First-principles data

Task: estimate the r²SCAN result for MgPd$_2$Zn$_3$ [C2/m, monoclinic].
Answer: heat of formation -0.45 eV atom⁻¹

Q: What does r²SCAN give for Sc4Ru2ZnSn [R-3m]?
A: The heat of formation is -0.55 eV atom⁻¹.

Q: What does r2SCAN+rVV10 give for Ba$_5$BiAs$_2$ [I4/mcm, tetragonal]?
A: The heat of formation is -1.26 eV atom⁻¹.

Q: What does r2SCAN+rVV10 give for SrMnGaP [P4/nmm, tetragonal]?
A: The heat of formation is -0.73 eV atom⁻¹.

Q: What does r2SCAN+rVV10 give for Na$_8$SiSb$_4$ [Fd$\bar{3}$m, cubic]?
A: The heat of formation is -0.48 eV atom⁻¹.

Task: estimate the r²SCAN result for Nb$_2$MoRu [Fm$\bar{3}$m, cubic].
Answer: heat of formation -0.28 eV atom⁻¹

Task: estimate the r²SCAN result for V$_2$Pt$_9$Ga [P4/mmm, tetragonal].
Answer: heat of formation -0.52 eV atom⁻¹

Q: What does r²SCAN give for Mg$_2$Co$_2$In [Immm, orthorhombic]?
A: The heat of formation is 0.13 eV atom⁻¹.

Task: estimate the r²SCAN result for Na$_2$PaTi$_2$S$_6$ [C2/m, monoclinic].
Answer: heat of formation -1.68 eV atom⁻¹

Task: estimate the r²SCAN result for Mo3Al4Si2 [C2].
Answer: heat of formation -0.33 eV atom⁻¹

Q: What does r2SCAN+rVV10 give for Ba$_3$GaAs [C2/m, monoclinic]?
A: The heat of formation is -0.81 eV atom⁻¹.

Task: estimate the r²SCAN result for Mg$_3$Ru$_2$PtSn$_3$ [P$\bar{6}$2m, hexagonal].
Answer: heat of formation -0.31 eV atom⁻¹